Simulation summary

compound, case, method, E_def(surface) [eV], adsorbate deformation energy [eV], adsorbate-surface interaction energy relative to the deformed fragments [eV], change in nonlocal dispersion energy on adsorption [eV], ΔZPVE upon adsorption [eV], maximum adsorbate vibrational wavenumber (harmonic approximation) [1/cm]
"GaCl3 adsorbed on silanol-terminated α-quartz SiO2(0001), 9.7 geminal Si–OH nm⁻²", "undissociated, 0.70 molecules/nm²", r2SCAN+rVV10, 0.49, 0.33, -2.08, -0.31, 0.03, 436